ErNi4Au (F-43m): theory against experiment

Lattice constant a. In the lab it is 6.993 Å (MgSnCu4 type, X-ray powder diffraction) and 7.011 Å (MgSnCu4 type, X-ray diffraction). Calculations give 6.847 Å with GGA-PBEsol.